Relaxed structures from a DFT study of interstitial Fe at the 30° Shockley partial in Ge (Fd-3m)

They can include metastable forms and reference structures, such as a clean host or a free molecule. Learned potentials proposed many of the starting structures, and made any amorphous part.

The defect in the dipole's cell (FeGe576, net moment 2 μB), relaxed in r2SCAN:
577
Lattice="21.4749 -19.7064 0.976 20.3655 19.7064 -0.8394 0 0 16.0607" pbc="T T T"
Ge 12.511 9.419 -0.349
Ge 28.772 10.252 -0.277
Ge 17.226 6.146 -0.168
Ge 26.496 6.96 -0.188
Ge 19.526 9.42 -0.152
Ge 26.473 9.41 -0.196
Ge 14.853 10.229 -0.228
Ge 14.877 12.699 -0.216
Ge 21.944 2.861 -0.057
Ge 17.281 3.688 -0.098
Ge 24.247 3.685 -0.083
Ge 24.19 6.139 -0.137
Ge 19.548 6.961 -0.137
Ge 21.847 10.236 -0.146
Ge 21.853 12.694 -0.114
Ge 17.215 13.522 -0.124
Ge 24.17 13.514 -0.14
Ge 17.288 15.988 -0.061
Ge 24.207 15.971 -0.072
Ge 19.629 16.816 -0.024
Ge 19.747 -0.415 0.083
Ge 15.201 0.406 0.07
Ge 22.046 0.406 0.059
Ge 26.877 -2.867 0.25
Ge 12.936 -0.428 0.153
Ge 12.969 -2.899 0.288
Ge 31.521 -3.655 0.357
Ge 10.747 -6.302 0.464
Ge 31.617 -6.132 0.495
Ge 10.742 -3.896 0.462
Ge 8.411 -7.024 0.588
Ge 6.144 -2.896 0.706
Ge 33.847 -2.927 0.686
Ge 6.208 -0.41 0.884
Ge 3.952 0.427 0.984
Ge 41.295 -0.418 1.122
Ge 39.012 0.437 1.172
Ge 4.235 2.885 1.208
Ge 6.604 3.685 1.284
Ge 6.646 6.151 1.368
Ge 34.364 -0.619 1.483
Ge 34.552 3.78 1.483
Ge 34.585 6.219 1.549
Ge 8.995 6.935 1.576
Ge 11.335 10.26 1.627
Ge 32.276 2.947 1.729
Ge 13.713 6.138 1.741
Ge 29.96 7.009 1.675
Ge 29.944 9.448 1.699
Ge 9.603 -0.653 1.796
Ge 11.436 2.811 1.752
Ge 13.756 3.672 1.828
Ge 27.669 6.152 1.806
Ge 16.041 6.961 1.822
Ge 16.029 9.426 1.798
Ge 25.315 10.226 1.821
Ge 25.315 12.677 1.847
Ge 18.46 2.864 1.934
Ge 25.421 2.865 1.924
Ge 20.773 3.682 1.939
Ge 27.715 3.697 1.859
Ge 20.714 6.139 1.88
Ge 23.028 6.956 1.871
Ge 23.004 9.41 1.858
Ge 18.358 10.241 1.851
Ge 18.376 12.704 1.884
Ge 20.703 13.523 1.903
Ge 30.139 -0.39 2.014
Ge 25.557 0.409 2.014
Ge 20.755 15.983 1.981
Ge 23.079 16.809 1.961
Ge 16.288 -0.418 2.132
Ge 23.255 -0.416 2.055
Ge 11.751 0.384 2.134
Ge 18.587 0.41 2.088
Ge 18.777 -16.8 2.194
Ge 21.098 -15.977 2.181
Ge 21.063 -3.688 2.204
Ge 16.42 -2.874 2.224
Ge 23.374 -2.871 2.205
Ge 21.143 -13.519 2.253
Ge 16.53 -12.682 2.314
Ge 23.468 -12.704 2.266
Ge 16.525 -10.233 2.338
Ge 23.479 -10.243 2.296
Ge 18.836 -9.416 2.295
Ge 25.807 -9.433 2.34
Ge 18.811 -6.962 2.279
Ge 25.792 -6.969 2.316
Ge 14.172 -6.163 2.349
Ge 21.123 -6.144 2.265
Ge 14.128 -3.709 2.293
Ge 28.068 -3.682 2.304
Ge 28.119 -6.149 2.391
Ge 9.583 -3.01 2.436
Ge 30.385 -2.828 2.35
Ge 32.335 0.576 2.364
Ge 30.483 -10.288 2.502
Ge 11.896 -9.459 2.463
Ge 11.882 -7.021 2.484
Ge 32.817 -6.963 2.546
Ge 7.256 -6.219 2.615
Ge 7.279 -3.78 2.659
Ge 35.029 -3.771 2.657
Ge 35.178 -6.207 2.765
Ge 7.583 0.375 2.807
Ge 37.684 -2.853 2.944
Ge 2.836 -0.425 2.985
Ge 0.553 0.421 3.05
Ge 38.015 -0.39 3.236
Ge 7.804 2.823 3.273
Fe 35.685 -1.647 3.355
Ge 35.761 0.635 3.461
Ge 35.714 3.07 3.49
Ge 10.177 6.081 3.621
Ge 33.429 7.014 3.579
Ge 10.175 3.585 3.685
Ge 31.106 3.871 3.685
Ge 31.096 6.281 3.69
Ge 12.512 6.941 3.719
Ge 12.513 9.426 3.668
Ge 28.79 10.234 3.738
Ge 17.219 6.142 3.848
Ge 26.508 6.966 3.823
Ge 26.48 9.417 3.817
Ge 14.85 10.248 3.79
Ge 14.878 12.725 3.826
Ge 14.951 2.855 3.88
Ge 28.875 2.883 3.863
Ge 17.273 3.681 3.919
Ge 24.256 3.683 3.929
Ge 24.202 6.139 3.875
Ge 19.542 6.959 3.878
Ge 19.525 9.418 3.861
Ge 21.846 10.237 3.868
Ge 21.86 12.697 3.898
Ge 17.219 13.535 3.893
Ge 24.18 13.515 3.872
Ge 24.229 15.974 3.938
Ge 28.926 0.412 3.987
Ge 21.953 2.863 3.956
Ge 17.288 16 3.99
Ge 19.625 16.817 4.013
Ge 19.796 -0.412 4.084
Ge 26.653 -0.414 4.07
Ge 15.075 0.403 4.119
Ge 22.095 0.409 4.06
Ge 22.225 -16.813 4.182
Ge 24.564 -15.985 4.201
Ge 17.69 -15.942 4.245
Ge 17.592 -3.693 4.231
Ge 24.552 -3.693 4.237
Ge 19.894 -2.868 4.2
Ge 12.768 -0.455 4.232
Ge 17.689 -13.491 4.306
Ge 24.622 -13.523 4.278
Ge 20.003 -12.684 4.274
Ge 26.961 -12.714 4.341
Ge 19.998 -10.229 4.301
Ge 22.317 -9.418 4.301
Ge 15.344 -6.969 4.345
Ge 22.291 -6.962 4.283
Ge 24.611 -6.151 4.308
Ge 17.649 -6.147 4.288
Ge 12.97 -2.902 4.309
Ge 26.865 -2.864 4.272
Ge 13.068 -10.262 4.439
Ge 26.984 -10.243 4.362
Ge 15.367 -9.419 4.356
Ge 29.33 -6.945 4.426
Ge 31.657 -3.594 4.437
Ge 29.323 -9.43 4.48
Ge 10.7 -6.173 4.489
Ge 31.67 -6.091 4.519
Ge 10.683 -3.71 4.494
Ge 8.408 -7.024 4.605
Ge 6.188 -2.925 4.711
Ge 6.406 -0.459 4.828
Ge 34.029 -2.821 4.87
Ge 4.105 0.409 4.948
Ge 32.328 0.649 4.917
Ge 41.264 -0.42 5.201
Ge 4.26 2.879 5.212
Ge 38.995 0.452 5.31
Ge 6.62 3.68 5.279
Ge 34.444 -0.399 5.374
Ge 6.66 6.151 5.372
Ge 34.568 3.818 5.541
Ge 32.285 2.995 5.606
Ge 34.59 6.248 5.576
Ge 9.005 6.941 5.586
Ge 11.346 10.276 5.645
Ge 29.958 7.008 5.74
Ge 29.945 9.447 5.741
Ge 11.406 2.793 5.782
Ge 13.739 3.654 5.848
Ge 13.703 6.126 5.76
Ge 27.664 6.154 5.827
Ge 16.034 6.955 5.837
Ge 16.026 9.422 5.809
Ge 25.314 10.223 5.836
Ge 30.28 -0.361 5.923
Ge 18.465 2.864 5.944
Ge 25.417 2.867 5.947
Ge 27.71 3.7 5.867
Ge 20.717 6.14 5.891
Ge 23.03 6.955 5.88
Ge 23.003 9.409 5.871
Ge 18.358 10.237 5.864
Ge 18.381 12.701 5.895
Ge 25.309 12.673 5.868
Ge 20.71 13.52 5.916
Ge 20.775 3.684 5.95
Ge 20.775 15.979 5.995
Ge 23.1 16.809 5.972
Ge 16.326 -0.42 6.096
Ge 23.229 -0.416 6.102
Ge 18.615 0.41 6.068
Ge 25.522 0.411 6.074
Ge 21.099 -15.969 6.21
Ge 21.061 -3.687 6.222
Ge 16.423 -2.875 6.229
Ge 23.37 -2.87 6.224
Ge 18.776 -16.788 6.253
Ge 21.144 -13.512 6.277
Ge 16.538 -12.67 6.331
Ge 23.469 -12.694 6.287
Ge 23.483 -10.234 6.313
Ge 18.839 -9.411 6.314
Ge 18.809 -6.958 6.3
Ge 25.804 -6.956 6.33
Ge 21.121 -6.143 6.284
Ge 14.133 -3.713 6.313
Ge 28.089 -3.658 6.316
Ge 11.576 0.357 6.256
Ge 16.528 -10.223 6.355
Ge 25.813 -9.421 6.358
Ge 11.886 -7.027 6.447
Ge 14.177 -6.167 6.357
Ge 28.135 -6.13 6.403
Ge 30.422 -2.801 6.373
Ge 30.494 -10.278 6.517
Ge 11.896 -9.464 6.451
Ge 32.835 -6.943 6.574
Ge 7.249 -6.225 6.636
Ge 9.55 -3 6.586
Ge 7.256 -3.788 6.708
Ge 35.178 -6.143 6.794
Ge 35.23 -3.667 6.867
Ge 2.921 -0.424 6.95
Ge 7.396 0.412 6.932
Ge 37.593 -2.872 6.972
Ge 0.641 0.421 7.032
Ge 9.533 -0.647 7.261
Ge 37.76 -0.407 7.267
Ge 7.767 2.846 7.307
Ge 35.464 0.458 7.439
Ge 35.667 2.926 7.508
Ge 10.168 6.086 7.639
Ge 33.428 7.027 7.606
Ge 10.156 3.592 7.706
Ge 31.158 3.698 7.703
Ge 31.141 6.162 7.706
Ge 12.507 6.94 7.735
Ge 12.514 9.425 7.682
Ge 26.497 6.96 7.84
Ge 26.474 9.41 7.833
Ge 14.852 10.241 7.803
Ge 28.774 10.249 7.753
Ge 14.878 12.713 7.826
Ge 29.078 0.445 7.947
Ge 14.967 2.854 7.891
Ge 28.869 2.892 7.875
Ge 17.282 3.687 7.93
Ge 24.247 3.686 7.945
Ge 17.227 6.145 7.859
Ge 24.19 6.14 7.892
Ge 19.548 6.961 7.891
Ge 19.526 9.42 7.877
Ge 21.848 10.235 7.884
Ge 21.855 12.693 7.917
Ge 17.219 13.522 7.902
Ge 24.171 13.512 7.891
Ge 21.943 2.862 7.972
Ge 17.282 15.984 7.986
Ge 24.212 15.969 7.963
Ge 19.625 16.811 8.013
Ge 19.746 -0.414 8.111
Ge 26.767 -0.41 8.055
Ge 15.202 0.406 8.1
Ge 22.045 0.407 8.086
Ge 22.247 -16.812 8.194
Ge 24.583 -15.985 8.207
Ge 17.58 -3.69 8.247
Ge 24.558 -3.686 8.25
Ge 19.881 -2.869 8.215
Ge 12.938 -0.429 8.183
Ge 17.622 -15.962 8.272
Ge 17.665 -13.507 8.329
Ge 24.631 -13.524 8.287
Ge 19.985 -12.695 8.292
Ge 19.995 -10.238 8.317
Ge 22.315 -9.42 8.317
Ge 22.295 -6.962 8.297
Ge 17.637 -6.145 8.306
Ge 24.617 -6.146 8.32
Ge 12.97 -2.9 8.317
Ge 26.88 -2.863 8.285
Ge 26.971 -12.72 8.351
Ge 26.988 -10.248 8.375
Ge 15.36 -9.423 8.375
Ge 15.332 -6.973 8.364
Ge 29.325 -6.946 8.443
Ge 13.048 -10.236 8.462
Ge 29.324 -9.431 8.494
Ge 10.748 -6.304 8.495
Ge 31.661 -6.087 8.54
Ge 10.742 -3.897 8.492
Ge 31.662 -3.59 8.465
Ge 8.412 -7.026 8.617
Ge 6.147 -2.897 8.739
Ge 34.037 -2.829 8.877
Ge 6.214 -0.412 8.918
Ge 3.961 0.428 9.021
Ge 41.304 -0.423 9.156
Ge 39.02 0.421 9.23
Ge 4.239 2.887 9.241
Ge 6.607 3.688 9.316
Ge 34.27 -0.394 9.432
Ge 6.65 6.155 9.399
Ge 34.565 3.771 9.555
Ge 34.585 6.21 9.589
Ge 8.999 6.94 9.606
Ge 29.959 7.009 9.71
Ge 29.944 9.448 9.731
Ge 11.345 10.269 9.66
Ge 9.606 -0.655 9.828
Ge 11.437 2.81 9.781
Ge 32.262 2.994 9.761
Ge 13.714 6.136 9.769
Ge 27.667 6.155 9.837
Ge 16.043 6.957 9.848
Ge 16.031 9.419 9.822
Ge 13.757 3.67 9.857
Ge 27.71 3.701 9.89
Ge 20.715 6.139 9.91
Ge 23.029 6.955 9.901
Ge 23.004 9.409 9.889
Ge 18.358 10.239 9.88
Ge 25.316 10.225 9.851
Ge 18.374 12.702 9.914
Ge 25.316 12.675 9.878
Ge 20.702 13.518 9.934
Ge 30.093 -0.392 10.046
Ge 25.549 0.412 10.04
Ge 18.461 2.864 9.963
Ge 25.417 2.867 9.953
Ge 20.773 3.683 9.969
Ge 20.751 15.977 10.015
Ge 23.076 16.806 9.993
Ge 23.249 -0.415 10.083
Ge 18.589 0.41 10.117
Ge 18.77 -16.812 10.243
Ge 21.093 -15.982 10.215
Ge 21.055 -3.688 10.231
Ge 23.363 -2.87 10.23
Ge 16.289 -0.418 10.162
Ge 11.754 0.383 10.164
Ge 21.141 -13.524 10.286
Ge 23.467 -12.706 10.298
Ge 23.479 -10.245 10.326
Ge 18.834 -9.416 10.327
Ge 18.809 -6.962 10.31
Ge 25.793 -6.968 10.345
Ge 21.12 -6.144 10.295
Ge 14.127 -3.708 10.323
Ge 28.076 -3.681 10.331
Ge 16.419 -2.873 10.254
Ge 16.525 -12.68 10.353
Ge 16.523 -10.231 10.372
Ge 25.808 -9.432 10.37
Ge 14.171 -6.162 10.381
Ge 28.121 -6.147 10.421
Ge 30.398 -2.823 10.4
Ge 32.243 0.638 10.409
Ge 30.491 -10.279 10.533
Ge 11.895 -9.457 10.501
Ge 11.881 -7.019 10.518
Ge 9.586 -3.011 10.467
Ge 32.839 -6.95 10.584
Ge 7.258 -6.221 10.646
Ge 7.283 -3.782 10.69
Ge 35.188 -6.163 10.799
Ge 7.588 0.373 10.839
Ge 35.233 -3.694 10.864
Ge 37.605 -2.896 10.978
Ge 2.837 -0.427 11.017
Ge 0.554 0.416 11.084
Ge 37.897 -0.439 11.225
Ge 7.805 2.822 11.304
Ge 35.638 0.388 11.36
Ge 35.7 2.877 11.506
Ge 10.177 6.078 11.649
Ge 33.431 7.006 11.617
Ge 10.175 3.583 11.714
Ge 31.1 3.879 11.733
Ge 31.093 6.286 11.73
Ge 12.512 6.935 11.748
Ge 12.513 9.417 11.697
Ge 26.479 9.417 11.849
Ge 14.853 10.228 11.816
Ge 28.79 10.233 11.771
Ge 14.874 12.695 11.838
Ge 14.951 2.855 11.91
Ge 28.868 2.889 11.894
Ge 17.274 3.68 11.949
Ge 17.219 6.14 11.877
Ge 24.201 6.139 11.907
Ge 19.542 6.958 11.908
Ge 26.508 6.966 11.855
Ge 19.525 9.418 11.892
Ge 21.846 10.236 11.899
Ge 21.86 12.695 11.93
Ge 17.209 13.517 11.926
Ge 24.18 13.513 11.903
Ge 28.898 0.42 12.022
Ge 21.952 2.864 11.987
Ge 24.256 3.683 11.961
Ge 17.257 15.979 12.019
Ge 24.231 15.972 11.967
Ge 19.6 16.807 12.038
Ge 19.796 -0.412 12.115
Ge 26.633 -0.414 12.1
Ge 22.095 0.409 12.091
Ge 22.222 -16.817 12.214
Ge 24.562 -15.988 12.232
Ge 19.892 -2.867 12.231
Ge 15.076 0.403 12.15
Ge 17.635 -15.982 12.275
Ge 17.671 -13.524 12.336
Ge 24.62 -13.527 12.309
Ge 19.985 -12.702 12.303
Ge 19.99 -10.243 12.33
Ge 22.309 -9.427 12.33
Ge 22.284 -6.97 12.311
Ge 24.604 -6.157 12.334
Ge 17.648 -6.147 12.319
Ge 17.591 -3.693 12.262
Ge 24.535 -3.699 12.256
Ge 12.972 -2.902 12.341
Ge 26.841 -2.866 12.284
Ge 12.77 -0.454 12.263
Ge 26.959 -12.717 12.371
Ge 26.981 -10.248 12.392
Ge 15.364 -9.418 12.388
Ge 15.343 -6.968 12.376
Ge 13.069 -10.268 12.474
Ge 29.32 -9.437 12.51
Ge 29.324 -6.954 12.455
Ge 10.699 -6.171 12.521
Ge 31.662 -6.1 12.548
Ge 10.684 -3.709 12.526
Ge 31.668 -3.607 12.472
Ge 8.408 -7.025 12.637
Ge 6.19 -2.927 12.74
Ge 34.061 -2.857 12.859
Ge 6.406 -0.46 12.859
Ge 4.104 0.406 12.978
Ge 32.312 0.621 12.973
Ge 41.233 -0.427 13.216
Ge 4.258 2.875 13.242
Ge 34.447 -0.438 13.343
Ge 38.947 0.41 13.296
Ge 6.618 3.676 13.309
Ge 6.656 6.145 13.402
Ge 34.588 3.755 13.539
Ge 32.289 2.976 13.64
Ge 34.595 6.197 13.598
Ge 9.001 6.933 13.615
Ge 11.34 10.26 13.673
Ge 11.405 2.792 13.812
Ge 13.702 6.124 13.79
Ge 29.958 7.009 13.779
Ge 16.028 9.413 13.839
Ge 29.945 9.447 13.775
Ge 30.248 -0.37 13.949
Ge 13.739 3.652 13.879
Ge 27.709 3.702 13.902
Ge 20.716 6.14 13.922
Ge 27.663 6.155 13.861
Ge 16.035 6.949 13.868
Ge 23.029 6.955 13.912
Ge 23.002 9.409 13.902
Ge 18.358 10.234 13.897
Ge 25.314 10.223 13.867
Ge 18.378 12.697 13.928
Ge 25.309 12.672 13.899
Ge 20.707 13.519 13.946
Ge 18.465 2.865 13.976
Ge 25.416 2.866 13.98
Ge 20.775 3.683 13.982
Ge 20.769 15.978 14.016
Ge 23.094 16.808 13.994
Ge 16.326 -0.419 14.128
Ge 23.227 -0.417 14.135
Ge 18.616 0.411 14.1
Ge 25.519 0.411 14.111
Ge 21.079 -15.985 14.236
Ge 18.755 -16.821 14.265
Ge 21.132 -13.527 14.304
Ge 23.457 -12.706 14.316
Ge 23.474 -10.245 14.341
Ge 18.835 -9.417 14.343
Ge 18.808 -6.963 14.33
Ge 21.119 -6.146 14.314
Ge 14.134 -3.712 14.345
Ge 21.059 -3.69 14.252
Ge 28.044 -3.676 14.318
Ge 16.425 -2.875 14.261
Ge 23.369 -2.872 14.252
Ge 11.575 0.357 14.287
Ge 16.529 -12.682 14.355
Ge 16.524 -10.232 14.383
Ge 25.803 -9.433 14.386
Ge 25.79 -6.968 14.357
Ge 14.177 -6.165 14.389
Ge 28.118 -6.146 14.427
Ge 30.353 -2.817 14.356
Ge 30.487 -10.289 14.546
Ge 11.896 -9.462 14.481
Ge 11.886 -7.026 14.478
Ge 32.822 -6.965 14.599
Ge 9.55 -2.999 14.617
Ge 7.248 -6.224 14.667
Ge 7.256 -3.788 14.738
Ge 35.174 -6.189 14.805
Ge 35.2 -3.732 14.858
Ge 37.558 -2.889 15.006
Ge 2.906 -0.424 14.972
Ge 7.394 0.412 14.961
Ge 0.62 0.416 15.05
Ge 9.532 -0.647 15.291
Ge 37.733 -0.421 15.281
Ge 7.766 2.845 15.337
Ge 35.423 0.38 15.492
Ge 35.657 2.864 15.531
Ge 33.432 7.015 15.619
Ge 10.155 3.59 15.737
Ge 31.169 3.683 15.738
Ge 10.166 6.083 15.67
Ge 31.145 6.151 15.739
Ge 12.505 6.936 15.766
Ge 14.966 2.855 15.923
Ge 28.875 2.888 15.905
Ge 29.085 0.441 15.988
Ge 26.773 -0.413 16.089
Ge 22.239 -16.818 16.217
Ge 24.575 -15.993 16.235
Ge 19.885 -2.869 16.248
Ge 17.605 -15.985 16.288
Ge 17.657 -13.525 16.348
Ge 24.623 -13.533 16.315
Ge 19.977 -12.705 16.32
Ge 19.991 -10.245 16.345
Ge 22.311 -9.425 16.346
Ge 22.293 -6.966 16.327
Ge 17.638 -6.147 16.336
Ge 17.583 -3.691 16.279
Ge 24.556 -3.689 16.279
Ge 26.961 -12.733 16.38
Ge 26.973 -10.265 16.404
Ge 15.36 -9.426 16.402
Ge 15.333 -6.975 16.394
Ge 24.615 -6.15 16.351
Ge 13.05 -10.244 16.485
Ge 29.305 -9.457 16.523
Ge 29.295 -6.981 16.469
